Simulation summary

At the DFT (r2SCAN) level, HfPdAl (space group P-62c) shows a net magnetic moment μ of 0.00 μB/atom.

According to DFT (r2SCAN), ordered Sn0.25Si0.75S2 (space group P-4) has a net magnetic moment μ of 0.00 μB/atom.